DFT results

Nb4V2C3 (niobium vanadium carbide) (P31m) by LDA => theoretical band gap 0.0 eV
ScIn3AlN5 (R3m) by PBEsol => hole mass (harmonic mean over directions) 0.487 m_e, shear modulus (Hill average) 54.00 GPa, Young's modulus (Hill average) 144.4 GPa, elastic constant C11 234.6 GPa, elastic constant C12 106.1 GPa